DFT results

HSE06 on r²SCAN geometries predicts that an O atom (neighbours Ga at 1.80 Å (which has 3 O), Zn at 1.89 Å (4 O), In at 2.05 Å (6 O); 2.61 Å from the defect) at an O vacancy (charge +1; the missing O was bonded to 2 In and 1 Ga; nearest metals Ga at 1.8 Å, In at 2.0 Å, In at 2.5 Å, Ga at 3.5 Å and In at 3.5 Å) in amorphous InGaZnO4 generated with a cooling rate of 270 K/ps (remark: not checked against measurements; a learned potential made the glass; this form is never the stable one in HSE06) has a ¹⁷O isotropic hyperfine coupling constant of -59.0 MHz, a smallest-magnitude principal value of the ¹⁷O hyperfine tensor of -45.4 MHz, an intermediate-magnitude principal value of the ¹⁷O hyperfine tensor of -46.5 MHz and a largest-magnitude principal value of the ¹⁷O hyperfine tensor of -85.2 MHz.